| Compound | System | Method | Remark | Δε_soft/ε_ion along c |
|---|---|---|---|---|
| 4-formula-unit perovskite SrTiO3 cell containing 1 In in place of Ti and 1 H on interstitial sites | lowest-energy config. found, stress = 0, SG P1, pseudocubic a ≤ b ≤ c | LDA | the same calculation in r2SCAN+rVV10 missed its lab check; the cell is polar, so this may be a frozen ferroelectric's response; omits the quantum motion that keeps real SrTiO3 non-polar | 0.34 |
| anatase TiO2 supercell of 12 formula units with 2 Ti replaced by B and 1 O vacancy | lowest in energy of the arrangements tried, cell shape and volume relaxed, space group P1, parent anatase cell axes with a ≤ b | LDA | the same calculation in r2SCAN+rVV10 missed its lab check | 0.10 |